Calculated properties

We ran PW6B95-D3(BJ)//ωB97X-D3(BJ) on the encounter complex in the gas-phase protolytic reaction of Ga(CH<sub>3</sub>)<sub>3</sub> with PH<sub>3</sub> yielding Ga(CH<sub>3</sub>)<sub>2</sub>(PH<sub>2</sub>) and CH<sub>4</sub> (S = 0) (remark: not checked against measurements) and found that its 298 K enthalpy referenced to the isolated reactants is -27.9 kJ/mol.

When the W(OH)2Cl3···H2O precursor complex on the gas-phase protolysis pathway to W(OH)3Cl2 + HCl (doublet) is calculated with PW6B95-D3(BJ)//ωB97X-D3(BJ) (remark: not checked against measurements; strong spin-orbit coupling is left out), the 298 K enthalpy referenced to the isolated reactants is -63.8 kJ/mol.

We ran r²SCAN-D4//ωB97X-D3(BJ) on the product complex in the Rh(PF<sub>3</sub>)<sub>4</sub> + CH<sub>4</sub> abstraction channel of the gas-phase RhH(PF<sub>3</sub>)<sub>4</sub> + CH<sub>3</sub> reaction (2S+1 = 2) (remark: not checked against measurements) and found that its 298 K enthalpy referenced to the isolated reactants is -112.6 kJ/mol.

When the product complex in the Hf(CH<sub>3</sub>O)<sub>3</sub>(HCHO) + NH<sub>3</sub> abstraction channel of the gas-phase Hf(CH<sub>3</sub>O)<sub>4</sub> + NH<sub>2</sub> reaction (2S+1 = 2) is calculated with PW6B95-D3(BJ)//ωB97X-D3(BJ) (remark: not checked against measurements), the 298 K enthalpy referenced to the isolated reactants is -117.8 kJ/mol.

We ran PBE0-D3(BJ)//ωB97X-D3(BJ) on the reactant complex of the gas-phase ligand exchange YCp3 + AlH3 → YHCp2 + AlH2Cp (S = 0) (remark: not checked against measurements) and found that its 298 K enthalpy referenced to the isolated reactants is -57.5 kJ/mol.

We ran PW6B95-D3(BJ)//ωB97X-D3(BJ) on the reactant complex of the gas-phase protolysis Sc(Me-amd)3 + H2O2 → Sc(Me-amd)2(OOH) + HMe-amd (singlet; HMe-amd: N,N'-dimethylacetamidine, Me-amd: N,N'-dimethylacetamidinate) (remark: not checked against measurements) and found that its 298 K enthalpy referenced to the isolated reactants is -55.9 kJ/mol.

When the product-side complex of the gas-phase protolysis RhF<sub>6</sub> + HN(CH<sub>3</sub>)<sub>2</sub> = Rh(N(CH<sub>3</sub>)<sub>2</sub>)F<sub>5</sub> + HF (quartet spin state) is calculated with r²SCAN-D4//ωB97X-D3(BJ) (remark: not checked against measurements), the 298 K enthalpy referenced to the isolated reactants is -233.7 kJ/mol.

We ran PBE0-D3(BJ)//ωB97X-D3(BJ) on the reactant complex of the gas-phase reaction Si(CH3)2(N(CH3)2)2 + Si(NH2)(OSiH3)3 → Si(CH3)2(NH2)(N(CH3)2) + Si(OSiH3)3(N(CH3)2) (singlet; second reactant: a molecular model of an amino group on oxide; surface modeled: silicon oxynitride) (remark: not checked against measurements) and found that its 298 K enthalpy referenced to the isolated reactants is -32.9 kJ/mol.

When an intermediate complex in the gas-phase oxidative addition reaction of RhCl(PF3) with GeH4 yielding RhH(GeH3)Cl(PF3) (triplet, with both the old and the new bonds) is calculated with ωB97M-V//ωB97X-D3(BJ) (remark: not checked against measurements), the 298 K enthalpy referenced to the isolated reactants is -53.7 kJ/mol.

We ran PBE0-D3(BJ)//ωB97X-D3(BJ) on an intermediate of the gas-phase ligand exchange MoCp2Cl2 + Al(CH3)3 → Mo(CH3)Cp2Cl + Al(CH3)2Cl (singlet, whose only reacting bonds are the old Al-C and the new Al-Cl, off the path) (remark: not checked against measurements; spin-contaminated) and found that its 298 K enthalpy referenced to the isolated reactants is 4.5 kJ/mol.

We ran r²SCAN-D4//ωB97X-D3(BJ) on the product complex of the gas-phase abstraction Ni(tmeda)Cl2 + NH2 → Ni(CH3N(CH2)CH2CH2N(CH3)CH3)Cl2 + NH3 (doublet; tmeda: tetramethylethylenediamine) (remark: not checked against measurements; spin-contaminated) and found that its 298 K enthalpy referenced to the isolated reactants is -175.4 kJ/mol.

When an intermediate of the gas-phase oxidative addition Ru(dmbd)(CO)2 + PH3 → RuH(dmbd)(PH2)(CO)2 (singlet, with both the old and the new bonds; dmbd: 2,3-dimethylbutadiene) is calculated with PW6B95-D3(BJ)//ωB97X-D3(BJ) (remark: not checked against measurements), the 298 K enthalpy referenced to the isolated reactants is -66.0 kJ/mol.

We ran PBE0-D3(BJ)//ωB97X-D3(BJ) on an intermediate of the gas-phase abstraction MoO2Cl2 + GeH3 → MoO2Cl + GeH3Cl (2S+1 = 2, both reacting bonds (old and new) present) (remark: not checked against measurements) and found that its 298 K enthalpy referenced to the isolated reactants is -63.4 kJ/mol.

When the product complex of the gas-phase protolysis Pt(CH3)3Cp + CH3OH → Pt(CH3O)(CH3)3 + CpH (S = 0) is calculated with PBE0-D3(BJ)//ωB97X-D3(BJ) (remark: not checked against measurements), the 298 K enthalpy referenced to the isolated reactants is 70.5 kJ/mol.

We ran PW6B95-D3(BJ)//ωB97X-D3(BJ) on the reactant complex of the gas-phase protolysis Ga(CH3)3 + CH3SH → Ga(CH3S)(CH3)2 + CH4 (singlet) (remark: not checked against measurements) and found that its 298 K enthalpy referenced to the isolated reactants is -40.5 kJ/mol.

We ran PW6B95-D3(BJ)//ωB97X-D3(BJ) on the reactant complex of the gas-phase insertion WH2Cp2 + SiHCl → WH(SiH2Cl)Cp2 (S = 0) (remark: not checked against measurements) and found that its 298 K enthalpy referenced to the isolated reactants is -95.1 kJ/mol.

We ran PW6B95-D3(BJ)//ωB97X-D3(BJ) on the reactant complex of the gas-phase protolysis Pt(MeCp)(CH3)F2 + HF → Pt(MeCp)F3 + CH4 (S = 0) (remark: not checked against measurements) and found that its 298 K enthalpy referenced to the isolated reactants is -63.8 kJ/mol.

When the encounter complex in the gas-phase protolytic reaction of BBr<sub>2</sub>NH<sub>2</sub> with NH<sub>3</sub> yielding BBr(NH<sub>2</sub>)<sub>2</sub> and HBr (S = 0) is calculated with PW6B95-D3(BJ)//ωB97X-D3(BJ) (remark: not checked against measurements), the 298 K enthalpy referenced to the isolated reactants is -37.5 kJ/mol.

When the encounter complex in the gas-phase protolytic reaction of Ti(NH<sub>2</sub>)I<sub>3</sub> with NH<sub>3</sub> yielding Ti(NH<sub>2</sub>)<sub>2</sub>I<sub>2</sub> and HI (S = 0) is calculated with ωB97M-V//ωB97X-D3(BJ) (remark: not checked against measurements), the 298 K enthalpy referenced to the isolated reactants is -71.7 kJ/mol.

We ran ωB97M-V//ωB97X-D3(BJ) on the RhCl3···CH3CH2OH precursor complex on the gas-phase protolysis pathway to Rh(CH3CH2O)Cl2 + HCl (singlet) (remark: not checked against measurements; a ground state's spin is unsure) and found that its 298 K enthalpy referenced to the isolated reactants is -114.6 kJ/mol.

When an intermediate species in the vapor-phase ligand exchange of MoBr<sub>4</sub> with Al(CH<sub>3</sub>)<sub>3</sub> producing Mo(CH<sub>3</sub>)Br<sub>3</sub> and Al(CH<sub>3</sub>)<sub>2</sub>Br (triplet spin state, new bonds formed and old bonds not yet broken) is calculated with ωB97M-V//ωB97X-D3(BJ) (ωB97X-V for some structures) (remark: not checked against measurements), the 298 K enthalpy referenced to the isolated reactants is -77.7 kJ/mol.

We ran r²SCAN-D4//ωB97X-D3(BJ) on the pre-reaction complex of the gas-phase ligand exchange Al(C<sub>2</sub>H<sub>5</sub>)<sub>2</sub>(CH<sub>3</sub>) + Zn(C<sub>2</sub>H<sub>5</sub>)<sub>2</sub> → Al(C<sub>2</sub>H<sub>5</sub>)<sub>3</sub> + Zn(C<sub>2</sub>H<sub>5</sub>)(CH<sub>3</sub>) (S = 0) (remark: not checked against measurements) and found that its 298 K enthalpy referenced to the isolated reactants is -49.6 kJ/mol.

We ran PBE0-D3(BJ)//ωB97X-D3(BJ) on an intermediate of the gas-phase protolysis Rh(hfac)(CO)2 + (CH3)2NNH2 → Rh(CH3N(CH3)NH)(CO)2 + Hhfac (singlet, whose only reacting bonds are the old H-N and the new Rh-N; Hhfac: hexafluoroacetylacetone (enol), hfac: hexafluoroacetylacetonate) (remark: not checked against measurements) and found that its 298 K enthalpy referenced to the isolated reactants is 0.9 kJ/mol.

When the product complex of the gas-phase abstraction Ru(C6H6)(chd) + O → Ru(cyclo[CH2CHCHCHCHCH])(C6H6) + OH (triplet; chd: 1,3-cyclohexadiene) is calculated with PBE0-D3(BJ)//ωB97X-D3(BJ) (remark: not checked against measurements), the 298 K enthalpy referenced to the isolated reactants is -252.9 kJ/mol.